Calculated properties

| Compound | Symmetry | Case | Functional | Remark | Result |
|---|---|---|---|---|---|
| GdNb15C16 | Im-3m | - | r²SCAN | - | rigidity modulus 204 GPa; Young's modulus E 497 GPa |
| monoclinic W2Re3O2N8H5(010) slab | Cm, no. 8 | - | r2SCAN+rVV10 | - | surface energy γ 3.1 J/m² |
| triclinic NaYMnWO6 | P-1, no. 2 | - | r²SCAN | - | B0 143 GPa |
| monoclinic Ca2Gd4Al7Si3O23N | C2, no. 5 | site: Gd4 | PBEsol, at the excited state's structure | - | energy depth of the 5d state of trivalent cerium below the conduction-band edge 0.85 eV |
| orthorhombic MoGaAl intermetallic | Cmcm, no. 63 | (010) face | r²SCAN | on (010), next to Mo | dissociation barrier of adsorbed H2 (r2SCAN) 0.08 eV; energy of the H2 dissociation transition state with the r2SCAN functional -0.58 eV; r2SCAN energy of H2 fragments coadsorbed on neighboring sites -0.72 eV |
| GaSnSbSiS6 | P-1 | - | optB86b-vdW | - | calculated minimum direct energy gap 1.42 eV; bandgap calculated with spin–orbit coupling (SOC) 1.28 eV |
| tetragonal Tb3Al2 intermetallic | P42/mnm, no. 136 | - | r²SCAN | - | ΔE for the lowest-energy site swap of two unlike atoms 1.52 eV |
| stannite Cu2HgSiTe4 | I-42m | - | r2SCAN+rVV10 | - | net magnetization 0.0 μB per atom |